Computed values

r2SCAN meta-GGA run on InIrO4 [P21/c] finished: rms atomic displacement of indium per Cartesian direction at 0 K = 0.033 Å, rms atomic displacement of iridium per Cartesian direction at 0 K = 0.024 Å, rms atomic displacement of oxygen per Cartesian direction at 0 K = 0.053 Å
r2SCAN+U run on SrMn(SeO4)2 [R-3] finished: Sr-projected mean phonon frequency = 85 cm-1, Mn-projected mean phonon frequency = 181 cm-1, Se-projected mean phonon frequency = 336 cm-1, O-projected mean phonon frequency = 439 cm-1